Computed values

According to r2SCAN meta-GGA, a (12-32)-oriented surface of cobalt aluminum oxide (CoAl<sub>7</sub>O<sub>12</sub>) (No. 148) (spin polarization neglected) has a surface energy γ of 2.1 J/m^2. According to r2SCAN meta-GGA, calcium neodymium tantalum nitride (CaNd<sub>3</sub>Ta<sub>2</sub>N<sub>6</sub>) (No. 12) has a K<sub>0</sub> of 181 GPa. According to r2SCAN meta-GGA, Rh2FeGa (I4/mmm) has a volume of 13 Å3/atom. At the r2SCAN meta-GGA level, Ag<sub>10</sub>AuTcP<sub>4</sub>O<sub>16</sub> (No. 82) (remark: the magnetic order is undecided) shows a magnetic moment of 0.1 μB/atom. At the r2SCAN meta-GGA level, the Nb-W-Pd compound Nb<sub>6</sub>W<sub>5</sub>Pd (No. 123) shows a modulus of rigidity of 79 GPa and a Young's modulus of 214 GPa. At the G0W0@r2SCAN, before the exciton level, H<sub>2</sub>SiCO (No. 189) shows a calculated QP gap E<sub>g</sub> (G₀W₀, no e–h interaction) of 7.15 eV. At the r2SCAN meta-GGA level, the Mn-Cu-Sn compound MnCu<sub>5</sub>Sn<sub>2</sub> (No. 38) shows a modulus of rigidity of 42 GPa and a Young's modulus of 113 GPa. According to r2SCAN meta-GGA, Ga<sub>5</sub>Nb<sub>6</sub>Ge<sub>2</sub>Si<sub>5</sub> (001) (No. 51) has a WF of 4.3 eV. At the DFT-LDA level, ScCo2As (Fm-3m) (compare: mixture) shows a calculated E<sub>g</sub> (LDA) of 0.00 eV. At the r2SCAN meta-GGA level, manganese titanium nitride (Mn<sub>3</sub>TiN<sub>4</sub>) (No. 121) (remark: the magnetic order is undecided) shows a maximum on-site magnetic moment of 3.33 Bohr magnetons, a saturation magnetic polarisation J<sub>s</sub> of 0.38 T, an absolute spin polarisation at the Fermi level of 100 % and a min(E<sub>non</sub>-FM) − E<sub>FM</sub> of -252 meV per magnetic atom. At the r2SCAN (on a learned potential's structures, which DFT didn't relax again where its forces were small, with any size correction from that potential's own relaxations) level, praseodymium protactinium oxide (PrPaO<sub>4</sub>) (No. 166) (ion: H, by: interstitial, directions: 3) shows a 3D percolation barrier for interstitial H migration of 0.2 eV. At the r2SCAN meta-GGA level, silver nickelate (AgNiO<sub>2</sub>) (No. 8) shows an E<sub>form</sub> of -0.7 eV per atom. According to r2SCAN meta-GGA, indium hafnium sulfide (InHf<sub>3</sub>S<sub>6</sub>) (No. 162) has a calculated E<sub>gap</sub> of 0.0 eV. According to HSE06 hybrid DFT, Ga<sub>2</sub>MgLuSrSe<sub>6</sub>F (No. 149) has a calculated E<sub>gap</sub> of 2.8 eV. At the r2SCAN+rVV10 level, thallium bismuth tin telluride (TlBiSn<sub>6</sub>Te<sub>8</sub>) (No. 225) shows a magnetic moment of 0.0 μB/atom. At the BEEF-vdW level, the Y-Pt-Bi compound Y<sub>10</sub>Pt<sub>5</sub>Bi (No. 125) (remark: the magnetic order is undecided) shows a magnetic moment of 0.0 μB/atom.